DFT results

* ZrNbCAs in P-3m1, P-3m1 configuration, 10% heteroatomic pairs: r²SCAN-L D(E) averaged from about 0.4 eV below to about 0.4 eV above EF 0.230 states/eV per atom
* FeNi4Cu3 in P4/mmm: PBEsol+DMFT largest lasting magnetic moment of any d shell in the paramagnetic regime 2.059 μ_B, maximum short-time (τ = 0) d-shell moment 2.491 μ_B
* Fe2CrCSn in P4/mmm: rVV10 (remark: doubtful) minimum optical phonon frequency ω_min at the Γ point (imaginary modes negative) 133.8 1/cm
* IrCo2NiGa4 in R-3m: PBEsol E_form -0.3 eV per atom
* IrSbTe in P21/c: PET-MAD-S 1.6 (machine-learned potential) compression modulus 114 GPa
* Ti4Ru5Al in P4/mmm: PBEsol E_form -0.7 eV per atom
* Pb4Zn3Se7 in R3m: PET-OMat-S (machine-learned potential) E_form -0.5 eV per atom
* Bi2Ir2O7 in Fd-3m, +1.6% uniaxial strain along [111], other dimensions held: PET-MAD-S 1.6 (machine-learned potential) strain energy 3.209 meV/atom, uniaxial tensile stress (negative in compression) 4.915 GPa
* BaLaNiPO6 in Cm: HSE06 maximum spin magnetic moment on a single atom 1.752 μ_B
* PtCo4Ni3 in P3m1: PBEsol magnetic moment 1.1 μB per atom
* SiCl3 in R-3, biaxial ε∥ = -1.6%, (0001) plane: rev-vdW-DF2 electron effective mass 1.39 m_e
* Nb6AgAu3 in Amm2: LDA D(E) averaged from about 0.2 eV below to about 0.2 eV above EF 0.736 states/eV per atom